Calculated properties

Compound & Space group & Method & Formation energy [eV atom⁻¹] \\
\hline
InPd7 & I4/mmm & MACE-MPA-0 (machine-learned potential) & -0.23 \\